Simulation summary

| Formula | Space group | System | Method | Remark | Result | experiment |
|---|---|---|---|---|---|---|
| trigonal Co₅NiPd₂ | P3m1 | (0001) biaxial strain, ε = +3% | EAM (force field) | - | cell volume per atom 12.6 A^3/atom | - |
| FeGa2 | P4/mmm | - | DFT (PBE) | - | net magnetic moment μ 0.61 μB/atom | - |
| orthorhombic CoFe₃ | Imm2 | - | DFT (PBEsol) | doubtful | computed energy band gap 0.00 eV | - |
| rhombohedral AgMg | R-3m | - | DFT (PBEsol) | - | bulk modulus B 70 GPa | AgMg (beta', Pm-3m): bulk modulus = 66.2 GPa (single crystal, 250 K, from single-crystal elastic constants) |
| trigonal ordered TiS₁.₅Te₀.₅ | P3m1 | +2% (0001) biaxial strain, out-of-plane dimension fixed | PBE+D3(BJ) | - | DOS within ~0.2 eV of E_F 0.621 states/eV per atom; E_strain 6.697 meV/atom; mean in-plane stress (negative in compression) 2.806 GPa | - |
| orthorhombic GaN₆Sc₅ | Amm2 | (001) biaxial strain, ε = -1.5% | PET-OMAD-S (machine-learned potential) | - | E_strain 4.758 meV/atom; mean in-plane stress (negative in compression) -4.024 GPa | - |
| tetragonal CoNiSi₂ | P4/mmm | same cell size and shape as RuCoSi₂ | DFT (PBEsol) | - | computed energy band gap 0.00 eV | - |
| rhombohedral C₂VZr | R-3m | - | DFT (PBE) | - | cell volume per atom 10.9 A^3/atom | - |